Computed values

DFT-r2SCAN predicts that briartite (Cu2FeGeS4) has a bulk modulus of 82 GPa.